Calculated properties

La3ScO6 (P21/m), no spin by r2SCAN+U -> average volume per atom 15 Å^3/atom
HfNb4C5 (I4/m) by DFT (r2SCAN) -> average volume per atom 11 Å^3/atom
Ga6Se (P-1) by DFT (r2SCAN) -> average volume per atom 21 Å^3/atom
Hf2S5 (P21/m) by r2SCAN+rVV10 -> average volume per atom 21 Å^3/atom
ScGe3N5 (P3m1) by DFT (r2SCAN) -> average volume per atom 11 Å^3/atom
LiTi2WN5 (Cmc21), no spin by DFT (r2SCAN) -> average volume per atom 11 Å^3/atom
ZnGaAlO4 (P3m1) by DFT (r2SCAN) -> average volume per atom 10 Å^3/atom
AcAgPo2 (R-3m) by r2SCAN+rVV10 -> average volume per atom 35 Å^3/atom